With DFT-HSE06, we obtain for a dangling bond on twofold Si-coordinated N with H added near the Si2N2O/Si(001) interface (0.4 Å into the amorphous Si2N2O from interface 1) (remark: one site in one model; the defect moves or rebonds away from this site; a lower structure may be missing; not checked against measurements) a binding energy (positive if bound) relative to interstitial H 4.5 Å into the amorphous Si2N2O (Fermi level at the CBM of Si) of 0.58 eV.